## alpha-cristobalite SiO2 (101) surface carrying 4.9 × 10¹⁴ single silanols/cm², band of the bend of OH bonded to Si (mixed with the Si-O stretch of OH bonded to Si; motion of the slab's own bonds; the higher in wavenumber of 2 such; 4 modes per cell), in-plane cell area of 1.6 nm²
GGA-PBEsol results
remark: not checked against measurements; rough, from few k-points
in-plane infrared intensity Ix + Iy per cell: 400 km/mol